Calculated properties

Within LAK on r2SCAN geometries, F_O-doped cubic SrTiO₃ (Pm-3m) at 4.17% O-site occupancy (2.1×10^21 cm^-3) (without spin-orbit coupling, periodic arrangement of neutral dopant atoms, undoped bulk r2SCAN cell dimensions) (remark: not checked against measurements; forms that distort the whole host were lower) is found to have an electron Fermi energy referenced to the conduction band edge of 0.201 eV.
Within LAK on r2SCAN geometries, ZnO (space group P6_3mc) doped with 5.9×10²⁰ cm⁻³ of B replacing 1.39% of the Zn atoms (without spin-orbit coupling, periodic arrangement of neutral dopant atoms, undoped bulk r2SCAN cell dimensions) (remark: not checked against measurements) is found to have an electron Fermi energy referenced to the conduction band edge of 0.827 eV.
Within DFT (r2SCAN), Si-doped BP (F-43m, 3.12% of B sites substituted, 1.3×10²¹ cm⁻³) (without spin-orbit coupling, periodic arrangement of neutral dopant atoms, undoped bulk r2SCAN cell dimensions) (remark: not checked against measurements) is found to have a Fermi energy referenced to the CBM (RBA, dopant-free host, same electron density) of 0.304 eV and a DOS at the Fermi level in the rigid-band approximation (undoped host, same electron density) of 6.9e+21 per eV per cm³.
P-site-doped GaP (F-43m) with 3.9×10²⁰ S atoms per cm³ (1.56% of that sublattice) (without spin-orbit coupling, periodic arrangement of neutral dopant atoms, undoped bulk r2SCAN cell dimensions) was studied in DFT (r2SCAN) (remark: not checked against measurements), where its Fermi energy referenced to the CBM (RBA, dopant-free host, same electron density) equals 0.141 eV and its DOS at the Fermi level in the rigid-band approximation (undoped host, same electron density) equals 4.3e+21 per eV per cm³.
Within DFT (r2SCAN), bulk ZnO (P63mc) in which vanadium occupies 2.78% of the zinc positions (impurity density 1.2×10²¹ cm⁻³) (without spin-orbit coupling, periodic arrangement of neutral dopant atoms, undoped bulk r2SCAN cell dimensions) (remark: not checked against measurements) is found to have a penetration of the Fermi level into the conduction band of the impurity-free host with as many electrons in a uniform positive background of 1.222 eV.
Within DFT (r2SCAN), Te-site-doped CdTe (F-43m) with 9.0×10²⁰ Cl atoms per cm³ (6.25% of that sublattice) (without spin-orbit coupling, r2SCAN+rVV10 cell size and shape kept as before doping, periodically spaced neutral dopants) (remark: not checked against measurements) is found to have a Fermi energy referenced to the CBM (RBA, dopant-free host, same electron density) of 1.141 eV and a DOS at the Fermi level in the rigid-band approximation (undoped host, same electron density) of 5.1e+21 per eV per cm³.
Within HSE06 on r2SCAN geometries, bulk GaN (P63mc) in which hafnium occupies 6.25% of the gallium positions (impurity density 2.7×10²¹ cm⁻³) (without spin-orbit coupling, periodic arrangement of neutral dopant atoms, undoped bulk r2SCAN cell dimensions) (remark: not checked against measurements) is found to have a penetration of the Fermi level into the conduction band of the impurity-free host with as many electrons in a uniform positive background of 1.992 eV.
Within DFT (r2SCAN), W-doped rutile GeO₂ (P42/mnm) with 4.17% of the Ge sites substituted (1.5×10²¹ cm⁻³) (q = 0 dopants in a periodic supercell, undoped-host r2SCAN lattice parameters, site symmetry D_2h, scalar-relativistic) (remark: not checked against measurements; another form is close in energy, and other methods may prefer it; dopant states pin the Fermi level, so the carrier count is an estimate) is found to have a Fermi energy referenced to the CBM (RBA, dopant-free host, same electron density) of 0.202 eV and a DOS at the Fermi level in the rigid-band approximation (undoped host, same electron density) of 4.7e+20 per eV per cm³.
Within DFT (r2SCAN), α-Ga₂O₃ (R-3c) doped with Ce on 6.25% of the Ga sites (2.6×10²¹ cm⁻³) (without spin-orbit coupling, periodic arrangement of neutral dopant atoms, undoped bulk r2SCAN cell dimensions) (remark: not checked against measurements; dopant states pin the Fermi level, so the carrier count is an estimate) is found to have a Fermi energy referenced to the CBM (RBA, dopant-free host, same electron density) of 0.491 eV and a DOS at the Fermi level in the rigid-band approximation (undoped host, same electron density) of 8e+20 per eV per cm³.
α-Ga₂O₃ (R-3c) with 1.56 % of the Ga atoms substituted by Ta, i.e. 6.5×10²⁰ Ta per cm³ (periodic charge-neutral dopants, lattice of the undoped crystal from r2SCAN, site point group 1, no spin-orbit coupling) was studied in LAK on r2SCAN geometries (remark: not checked against measurements; another form is close in energy, and other methods may prefer it), where its electron Fermi energy referenced to the conduction band edge equals 0.852 eV.
Within DFT (r2SCAN), CdTe (F-43m) with Cl on 3.12% of the Te sites (4.5×10²⁰ cm⁻³) (periodic array of neutral dopants, at the undoped r2SCAN+rVV10 lattice, no spin-orbit coupling) (remark: not checked against measurements) is found to have a Fermi energy referenced to the CBM (RBA, dopant-free host, same electron density) of 1.003 eV and a DOS at the Fermi level in the rigid-band approximation (undoped host, same electron density) of 1.9e+21 per eV per cm³.
P-site-doped AlP (F-43m) with 7.6×10²⁰ Se atoms per cm³ (3.12% of that sublattice) (without spin-orbit coupling, periodic arrangement of neutral dopant atoms, undoped bulk r2SCAN cell dimensions) was studied in LAK on r2SCAN geometries (remark: not checked against measurements), where its Fermi energy referenced to the CBM (RBA, dopant-free host, same electron density) equals 0.324 eV and its DOS at the Fermi level in the rigid-band approximation (undoped host, same electron density) equals 4.1e+21 per eV per cm³.
S-doped BP (F-43m, 6.25% of P sites substituted, 2.7×10²¹ cm⁻³) (without spin-orbit coupling, periodic arrangement of neutral dopant atoms, undoped bulk r2SCAN cell dimensions) was studied in LAK on r2SCAN geometries (remark: not checked against measurements), where its penetration of the Fermi level into the conduction band of the impurity-free host with as many electrons in a uniform positive background equals 0.462 eV.
ZnO (space group P6_3mc) doped with 5.9×10²⁰ cm⁻³ of La replacing 1.39% of the Zn atoms (without spin-orbit coupling, periodic arrangement of neutral dopant atoms, undoped bulk r2SCAN cell dimensions) was studied in TASK on r2SCAN geometries (remark: not checked against measurements), where its penetration of the Fermi level into the conduction band of the impurity-free host with as many electrons in a uniform positive background equals 0.793 eV.